DFT results

Calculations on the Mo_Ge defect in tetragonal GeO₂ (charge +1, spin 1/2, about D2h symmetry, nucleus: Ge with 6 O at 1.87 to 1.94 Å, 3.47 Å from the atom with the most spin, mean of 4 alike) with PBEsol on HSE06 geometries yield a CQ(⁷³Ge) of 16.8 MHz and a spin-up minus spin-down electron count in the atom's Voronoi cell of 0.006 electrons.